DFT results

Q: What does transition-state theory on r2SCAN+rVV10 give for one NO molecule in amorphous SiO2 of low density (at one cell's bottleneck, in a ring of 8 Si and 8 O atoms, centred 2.39 Å from the nearest atom of the undisturbed glass, closest contact N to O 2.58 Å) (remark: not checked against measurements; the glass is a bond-switching model; the search can miss sites where the gas takes an electron or reacts; uncertain by an order of magnitude or more; a real film may be far more permeable)?
A: The log10 of the permeability in mol/(m s Pa) (that cell's, dilute gas, 25 °C) is -20.7, the log10 of the permeability in mol/(m s Pa) (that cell's, dilute gas, 200 °C) is -18.7, the log10 of the permeability in mol/(m s Pa) (that cell's, dilute gas, 400 °C) is -17.7 and the log10 of the permeability in mol/(m s Pa) (that cell's, dilute gas, 900 °C) is -16.4.

Q: What does transition-state theory on r2SCAN+rVV10 give for one H2O molecule in amorphous As2Se3 (at one cell's bottleneck, centred 1.99 Å from the nearest atom of the undisturbed glass, closest contact H to Se 2.32 Å) (remark: not checked against measurements; a learned potential made the glass; may hold only below about 10^3 Pa; one of the path's saddles is unconfirmed, so the barrier may be too low; a lower path may be missing; uncertain by an order of magnitude or more; a real film may be far more permeable)?
A: The log10 of the permeability in mol/(m s Pa) (that cell's, dilute gas, 25 °C) is -21.4.

Task: estimate the transition-state theory on r2SCAN+rVV10 result for one H2O molecule in non-crystalline La2Si2O7 (at one cell's bottleneck, in a ring of 2 La, 3 Si and 5 O atoms, centred 1.6 Å from the nearest atom of the undisturbed glass, closest contact H to O 1.39 Å) (remark: not checked against measurements; a learned potential made the glass; bonds of the glass change; may hold only below about 10^-4 Pa; for the intact gas, which may also react with the glass; a lower path may be missing; uncertain by an order of magnitude or more; a real film may be far more permeable).
Answer: log10 of the permeability in mol/(m s Pa) (that cell's, dilute gas, 25 °C) -33.7

Q: What does transition-state theory on r2SCAN on r2SCAN+rVV10 geometries give for one N2 molecule in non-crystalline SnO2 (remark: not checked against measurements; a learned potential made the glass; for the intact gas, which may also react with the glass; uncertain by an order of magnitude or more; a real film may be far more permeable; in some cells a lower path may be missing, or what the saddle joins is unconfirmed, or the top is approximate, as no saddle converged)?
A: The log10 of the permeability in mol/(m s Pa) (dilute gas, 25 °C, median over 5 cells) is -104.6, the log10 of the permeability in mol/(m s Pa) (dilute gas, 200 °C, median over 5 cells) is -71.8 and the log10 of the permeability in mol/(m s Pa) (dilute gas, 400 °C, median over 5 cells) is -55.1.

Task: estimate the transition-state theory on PBE0-D3(BJ) on r2SCAN+rVV10 geometries result for one NH3 molecule in B-doped silica glass with B/Si = 4/15 (simulated as Si30B8O72) (remark: not checked against measurements; the glass is a bond-switching model; uncertain by an order of magnitude or more; a real film may be far more permeable; in some cells a lower path may be missing).
Answer: log10 of the permeability in mol/(m s Pa) (dilute gas, 200 °C, median over 5 cells) -23.5, log10 of the permeability in mol/(m s Pa) (dilute gas, 400 °C, median over 5 cells) -21.1 and log10 of the permeability in mol/(m s Pa) (dilute gas, 900 °C, median over 5 cells) -18.5

Task: estimate the transition-state theory on r2SCAN+rVV10 result for one Ar atom in non-crystalline Y2Si2O7 (at one cell's bottleneck, in a ring of 3 Y, 2 Si and 5 O atoms, centred 1.37 Å from the nearest atom of the undisturbed glass, closest contact Ar to O 2.49 Å) (remark: not checked against measurements; a learned potential made the glass; bonds of the glass change; uncertain by an order of magnitude or more; a real film may be far more permeable).
Answer: log10 of the permeability in mol/(m s Pa) (that cell's, dilute gas, 25 °C) -80.0, log10 of the permeability in mol/(m s Pa) (that cell's, dilute gas, 200 °C) -55.8, log10 of the permeability in mol/(m s Pa) (that cell's, dilute gas, 400 °C) -43.5 and log10 of the permeability in mol/(m s Pa) (that cell's, dilute gas, 900 °C) -31.0